compound, case, functional, remark, result
polar orthorhombic (Pca21) Hf0.5Zr0.5O2 with Ce on 12.5% of the cation sites, "(001) film at 0% biaxial strain, one quasi-random Hf14Zr14Ce4O64 cell, lowest unconstrained path found for polarization reversal in 32 formula units", HSE06 on r2SCAN+rVV10 geometries, not checked against measurements, switching barrier E_b 38.7 meV per formula unit
wurtzite-structure AlN containing 25 at.% strontium and 25 at.% zirconium relative to total cations, "0 GPa, one Al₂₄Sr₁₂Zr₁₂N₄₈ quasirandom supercell, spatially uniform +P to −P switching through P6_3/mmc", HSE06 on r2SCAN+rVV10 geometries, not checked against measurements, switching barrier E_b 183.0 meV per formula unit
polar Pca2₁ HfO₂ containing In on 6.25% of cation sites together with compensating O-site vacancies on 1.56% of O sites, "(111) thin film, in-plane biaxial strain 0%, one Hf₃₀In₂O₆₃ quasirandom supercell, homogeneous ferroelectric switching with the path passing through the tetragonal polymorph", DFT-LDA, not checked against measurements, "switching barrier E_b 59.0 meV per formula unit; ΔE between final and initial polarization states, E_final − E_initial, with dopants kept on their original sites -1.0 meV per formula unit; spontaneous polarisation along c, taken as half the switched charge 52.7 μC/cm²"
polar orthorhombic (Pca21) Hf0.5Zr0.5O2 with Sc on 12.5% of the cation sites and compensating vacancies on 3.12% of the O sites, "(001) film at -2% biaxial strain, one quasi-random Hf14Zr14Sc4O62 cell, uniform polarization reversal through the tetragonal structure", HSE06 on r2SCAN+rVV10 geometries, not checked against measurements; the polar phase is strongly distorted, switching barrier E_b 21.1 meV per formula unit
Si-doped polar orthorhombic Hf₀.₇₅Zr₀.₂₅O₂ (Pca2₁) with Si on 3.12% of cation sites, "zero pressure, single Hf₂₃Zr₈SiO₆₄ SQS realization, uniform (no nucleation or domain walls) switching via Pbcm with through-plane O displacement past the cations", HSE06 on r2SCAN+rVV10 geometries, not checked against measurements, switching barrier E_b 199.9 meV per formula unit
polar Pca2₁ HfO₂ containing Tm on 6.25% of cation sites together with compensating O-site vacancies on 1.56% of O sites, "zero stress, single Hf₃₀Tm₂O₆₃ SQS, homogeneous polarization switching via the tetragonal phase", DFT (r2SCAN), not checked against measurements; the tetragonal structure is distorted, "switching barrier E_b 70.3 meV per formula unit; ΔE between final and initial polarization states, E_final − E_initial, with dopants kept on their original sites 14.0 meV per formula unit; spontaneous polarisation along c, taken as half the switched charge 47.9 μC/cm²"
polar Pca2₁ HfO₂ containing Tb on 6.25% of cation sites together with compensating O-site vacancies on 1.56% of O sites, "stress-free cell, one SQS of composition Hf₃₀Tb₂O₆₃, uniform +P to -P reversal, polar ↔ spacer layers", DFT (PBEsol), not checked against measurements; another path to the same state is lower, switching barrier E_b 91.1 meV per formula unit
wurtzite AlN with Hf on 6.25% of the cation sites and compensating vacancies on 2.08% of the cation sites, "(0001) film at -1% biaxial strain, one quasi-random Al44Hf3N48 cell, lowest unconstrained path found for polarization reversal in 48 formula units", DFT-LDA, not checked against measurements, switching barrier E_b 85.4 meV per formula unit
polar Pca2₁ HfO₂ containing Nd on 6.25% of cation sites together with compensating O-site vacancies on 1.56% of O sites, "(001) film under 0% biaxial strain, one quasirandom Hf₃₀Nd₂O₆₃ supercell, lowest of the unconstrained polarization-reversal paths found, 32 f.u. reversed", DFT-LDA, not checked against measurements, switching barrier E_b 36.9 meV per formula unit
"orthorhombic (oIII, Pca2_1) Hf₀.₅Zr₀.₅O₂ with 3.12% of its oxygen sites left vacant without charge compensation", "(001)-oriented film at -2% epitaxial strain, biaxial, one Hf₁₆Zr₁₆O₆₂ special quasirandom structure, uniform switching through the Pbcm phase, oxygen ions passing through the cation planes", HSE06 on r2SCAN+rVV10 geometries, not checked against measurements, switching barrier E_b 145.5 meV per formula unit
polar orthorhombic (Pca21) Hf0.5Zr0.5O2 with Eu on 6.25% of the cation sites and compensating vacancies on 1.56% of the O sites, "stress-free, one quasi-random Hf15Zr15Eu2O63 cell, uniform polarization reversal through the tetragonal structure", DFT (r2SCAN), not checked against measurements; the tetragonal structure is distorted, "switching barrier E_b 51.1 meV per formula unit; ΔE between final and initial polarization states, E_final − E_initial, with dopants kept on their original sites 23.7 meV per formula unit; spontaneous polarisation along c, taken as half the switched charge 46.8 μC/cm²"
polar Pca2₁ Hf₀.₅Zr₀.₅O₂ containing Lu on 6.25% of cation sites together with compensating O-site vacancies on 1.56% of O sites, "(001) film under +2% biaxial strain, one quasirandom Hf₁₅Zr₁₅Lu₂O₆₃ supercell, lowest of the unconstrained polarization-reversal paths found, 32 f.u. reversed", DFT (r2SCAN), not checked against measurements; the path passes a structure below both polar states, switching barrier E_b 6.9 meV per formula unit
"Ti,C-codoped wurtzite Al₀.₆₇Sc₀.₃₃N with 8.33% of the cation sites occupied by Ti and 8.33% of the anion sites by C", "zero stress, single Al₂₈Sc₁₆Ti₄C₄N₄₄ SQS, lowest-energy unconstrained switching path found, 48 f.u. reversed", DFT (PBEsol), not checked against measurements, switching barrier E_b 26.1 meV per formula unit
"Be,O-codoped wurtzite Al₀.₇₅Sc₀.₂₅N with 8.33% of the cation sites occupied by Be and 8.33% of the anion sites by O", "zero stress, single Al₃₂Sc₁₂Be₄N₄₄O₄ SQS, lowest-energy unconstrained switching path found, 48 f.u. reversed", r2SCAN+rVV10, not checked against measurements, switching barrier E_b 65.6 meV per formula unit
polar Pca2₁ Hf₀.₅Zr₀.₅O₂ containing Zn on 3.12% of cation sites together with compensating O-site vacancies on 1.56% of O sites, "(001)-oriented film at +2% epitaxial strain, biaxial, one Zr₁₆Hf₁₅ZnO₆₃ special quasirandom structure, uniform switching through the Pbcm phase, oxygen ions passing through the cation planes", r2SCAN+rVV10, not checked against measurements, "switching barrier E_b 149.2 meV per formula unit; ΔE between final and initial polarization states, E_final − E_initial, with dopants kept on their original sites 0.7 meV per formula unit; spontaneous polarisation along c, taken as half the switched charge 69.7 μC/cm²"
polar Pca2₁ Hf₀.₅Zr₀.₅O₂ containing Ba on 3.12% of cation sites together with compensating O-site vacancies on 1.56% of O sites, "(111) film, +3% biaxial strain, Zr₁₆Hf₁₅BaO₆₃ SQS cell, homogeneous polarization switching with polar and spacer layers interchanged", r2SCAN+rVV10, not checked against measurements, "switching barrier E_b 53.2 meV per formula unit; ΔE between final and initial polarization states, E_final − E_initial, with dopants kept on their original sites 11.6 meV per formula unit; spontaneous polarisation along c, taken as half the switched charge 40.7 μC/cm²; out-of-plane spontaneous polarisation 22.9 μC/cm²"